Simulation summary

| compound | space group | case | method | result |
|---|---|---|---|---|
| orthorhombic vanadium niobium selenide VNbSe₄ | Cmmm, no. 65 | +2% (001) biaxial strain, out-of-plane dimension fixed | CHGNet 0.3.0 (machine-learned potential) | energy relative to the unstrained cell 8.401 meV/atom; mean in-plane stress, positive in tension 2.550 GPa |
| orthorhombic silica (SiO₂) | C222₁, no. 20 | -4.5% (100) biaxial strain, out-of-plane dimension fixed | DFT-r2SCAN | energy relative to the unstrained cell 20.96 meV/atom; mean in-plane stress, positive in tension -4.862 GPa |
| trigonal Hf₃S₃Te₂Se | P31m, no. 157 | ε_[11-20] = -2%, uniaxial | PBE+D3(BJ) | energy relative to the unstrained cell 3.082 meV/atom; uniaxial stress, positive in tension -1.947 GPa |
| rock-salt SnAs | Fm-3m | +3.6% shear strain between [110] and [001] | CHGNet 0.3.0 (machine-learned potential) | energy relative to the unstrained cell 0.117 meV/atom; shear stress 0.044 GPa |